First-principles data

gaseous RuF(CO), name: carbonylfluororuthenium; G0W0@ωB97X-D3(BJ)//ωB97X-D3(BJ) (remark: not checked against measurements); binding energy of occupied level 7, counted from the highest, with levels of like energy grouped: 16.5 eV; binding energy of occupied level 8, counted from the highest, with levels of like energy grouped: 16.7 eV; binding energy of occupied level 9, counted from the highest, with levels of like energy grouped: 19.6 eV; binding energy of occupied level 10, counted from the highest, with levels of like energy grouped: 33.3 eV; binding energy of occupied level 11, counted from the highest, with levels of like energy grouped: 35.4 eV
gaseous NtBu, name: tert-butylnitrene; G0W0@ωB97X-D3(BJ)//ωB97X-D3(BJ) (remark: not checked against measurements); binding energy of occupied level 7, counted from the highest, with levels of like energy grouped: 14.3 eV; binding energy of occupied level 8, counted from the highest, with levels of like energy grouped: 15.0 eV; binding energy of occupied level 9, counted from the highest, with levels of like energy grouped: 15.5 eV; binding energy of occupied level 10, counted from the highest, with levels of like energy grouped: 15.8 eV; binding energy of occupied level 11, counted from the highest, with levels of like energy grouped: 17.4 eV; binding energy of occupied level 12, counted from the highest, with levels of like energy grouped: 18.0 eV
gaseous AlMe(OiPr), name: isopropoxo(methyl)aluminium; G0W0@ωB97X-D3(BJ)//ωB97X-D3(BJ) (remark: not checked against measurements); binding energy of occupied level 7, counted from the highest, with levels of like energy grouped: 12.8 eV; binding energy of occupied level 8, counted from the highest, with levels of like energy grouped: 13.1 eV; binding energy of occupied level 9, counted from the highest, with levels of like energy grouped: 13.6 eV; binding energy of occupied level 10, counted from the highest, with levels of like energy grouped: 13.9 eV; binding energy of occupied level 11, counted from the highest, with levels of like energy grouped: 14.8 eV; binding energy of occupied level 12, counted from the highest, with levels of like energy grouped: 15.4 eV
gaseous MoCl4(PMe3)2, name: tetrachlorobis(trimethylphosphine)molybdenum; G0W0@ωB97X-D3(BJ)//ωB97X-D3(BJ) (remark: not checked against measurements); binding energy of occupied level 7, counted from the highest, with levels of like energy grouped: 11.2 eV; binding energy of occupied level 8, counted from the highest, with levels of like energy grouped: 11.2 eV; binding energy of occupied level 9, counted from the highest, with levels of like energy grouped: 11.4 eV; binding energy of occupied level 10, counted from the highest, with levels of like energy grouped: 11.5 eV; binding energy of occupied level 11, counted from the highest, with levels of like energy grouped: 11.6 eV; binding energy of occupied level 12, counted from the highest, with levels of like energy grouped: 12.2 eV
gaseous CoCp(CO)(CNMe), name: carbonyl(cyclopentadienyl)(methyl isocyanide)cobalt; G0W0@ωB97X-D3(BJ)//ωB97X-D3(BJ) (remark: not checked against measurements); binding energy of occupied level 7, counted from the highest, with levels of like energy grouped: 12.4 eV; binding energy of occupied level 8, counted from the highest, with levels of like energy grouped: 12.6 eV; binding energy of occupied level 9, counted from the highest, with levels of like energy grouped: 12.8 eV; binding energy of occupied level 10, counted from the highest, with levels of like energy grouped: 13.2 eV; binding energy of occupied level 11, counted from the highest, with levels of like energy grouped: 13.8 eV; binding energy of occupied level 12, counted from the highest, with levels of like energy grouped: 13.8 eV
gaseous Zn(NHtBu), name: (tert-butylamido)zinc; G0W0@ωB97X-D3(BJ)//ωB97X-D3(BJ) (remark: not checked against measurements); binding energy of occupied level 7, counted from the highest, with levels of like energy grouped: 12.1 eV; binding energy of occupied level 8, counted from the highest, with levels of like energy grouped: 12.9 eV; binding energy of occupied level 9, counted from the highest, with levels of like energy grouped: 13.0 eV; binding energy of occupied level 10, counted from the highest, with levels of like energy grouped: 13.7 eV; binding energy of occupied level 11, counted from the highest, with levels of like energy grouped: 14.0 eV; binding energy of occupied level 12, counted from the highest, with levels of like energy grouped: 15.0 eV
gaseous CF3OCF3, name: bis(trifluoromethyl) ether; G0W0@ωB97X-D3(BJ)//ωB97X-D3(BJ); binding energy of occupied level 7, counted from the highest, with levels of like energy grouped: 18.2 eV; binding energy of occupied level 8, counted from the highest, with levels of like energy grouped: 19.2 eV
gaseous SeS, name: selenium monosulfide; G0W0@ωB97X-D3(BJ)//ωB97X-D3(BJ) (remark: not checked against measurements); binding energy of occupied level 7, counted from the highest, with levels of like energy grouped: 20.0 eV; binding energy of occupied level 8, counted from the highest, with levels of like energy grouped: 24.1 eV; binding energy of occupied level 9, counted from the highest, with levels of like energy grouped: 24.8 eV
gaseous Si(GeH3)(NMe2)3, name: tris(dimethylamino)(germyl)silane; G0W0@ωB97X-D3(BJ)//ωB97X-D3(BJ); binding energy of occupied level 7, counted from the highest, with levels of like energy grouped: 13.8 eV; binding energy of occupied level 8, counted from the highest, with levels of like energy grouped: 15.1 eV; binding energy of occupied level 9, counted from the highest, with levels of like energy grouped: 15.5 eV; binding energy of occupied level 10, counted from the highest, with levels of like energy grouped: 16.2 eV; binding energy of occupied level 11, counted from the highest, with levels of like energy grouped: 17.0 eV; binding energy of occupied level 12, counted from the highest, with levels of like energy grouped: 18.1 eV
gaseous GeMe3(NMe2), name: (dimethylamino)trimethylgermane; G0W0@ωB97X-D3(BJ)//ωB97X-D3(BJ); binding energy of occupied level 7, counted from the highest, with levels of like energy grouped: 14.3 eV; binding energy of occupied level 8, counted from the highest, with levels of like energy grouped: 15.0 eV; binding energy of occupied level 9, counted from the highest, with levels of like energy grouped: 15.1 eV; binding energy of occupied level 10, counted from the highest, with levels of like energy grouped: 15.3 eV; binding energy of occupied level 11, counted from the highest, with levels of like energy grouped: 16.7 eV
gaseous SiCl3(NH2), name: aminotrichlorosilane; G0W0@ωB97X-D3(BJ)//ωB97X-D3(BJ); binding energy of occupied level 7, counted from the highest, with levels of like energy grouped: 15.6 eV; binding energy of occupied level 8, counted from the highest, with levels of like energy grouped: 17.9 eV; binding energy of occupied level 9, counted from the highest, with levels of like energy grouped: 18.4 eV
gaseous Os(OH)4, name: tetrahydroxoosmium; G0W0@ωB97X-D3(BJ)//ωB97X-D3(BJ) (remark: not checked against measurements; a ground state's spin is unsure); binding energy of occupied level 7, counted from the highest, with levels of like energy grouped: 12.2 eV; binding energy of occupied level 8, counted from the highest, with levels of like energy grouped: 12.8 eV; binding energy of occupied level 9, counted from the highest, with levels of like energy grouped: 12.9 eV; binding energy of occupied level 10, counted from the highest, with levels of like energy grouped: 13.2 eV; binding energy of occupied level 11, counted from the highest, with levels of like energy grouped: 13.7 eV; binding energy of occupied level 12, counted from the highest, with levels of like energy grouped: 14.1 eV